Calculated properties

Crystal & Space group & Functional & Density [g/cm³] & Energy above competing phases [meV/atom] & Cohesive energy [eV/atom] \\
\hline
hafnium tin oxide (HfSn₂O₆) & P4₂/mnm & r2SCAN & 7.69 & 34 & 5.80 \\